Computed values

crystal & space group & functional & compression modulus [GPa] \\
\hline
Ag$_{2}$Sc$_{2}$HfS$_{6}$ & P-31m & DFT-r2SCAN & 66 \\